First-principles data

## Ga5N4Sb (Imm2, No. 44), fixed Ga5N4As cell
r²SCAN results
mean nearest-neighbour (NN) spacing: 1.991 Å
⟨dNN⟩ (Sb site, 4-fold coordination): 2.508 Å